AuAl2, (311) surface slab, thickness t ≈ 13 Å by mBEEF → calculated E_g 0.00 eV
MgHg3Zn2S6 in Cm, neutral Hg-on-Zn antisite defect (Hg_Zn) (site 2 of 2), 36-atom simulation cell by HSE12 → calculated largest eigenvalue gap in the neighborhood of the Fermi level 2.104 eV, calculated gap between the highest occupied and lowest unoccupied levels 2.104 eV